DFT results

| formula | system | theory | remark | log10 of the uptake rate on TiSi2(001) over that on SiO2 at 150 °C |
|---|---|---|---|---|
| bare (001) face of TiSi2 in the C54 structure versus a-SiO2 with an areal OH density of 4.1 nm⁻² | initial uptake of tricarbonyl(trimethylenemethane)ruthenium after the inhibitor pyridine (100 Pa; a layer with a one-molecule gap in each cell wherever it stays), precursor at 10 Pa | transition-state theory on optB88-vdW//r2SCAN+rVV10 (no better than guessing on published processes) | r2SCAN+rVV10 missed its lab check on sticking probabilities; first steps on ideal surfaces, not a film's selectivity; one patch of a glass that a learned potential made; the reference surface relaxed to a lower form; the slab has a lower form; this approach missed its lab check on selectivity; uptake on TiSi2(001) is rough | -14.8 |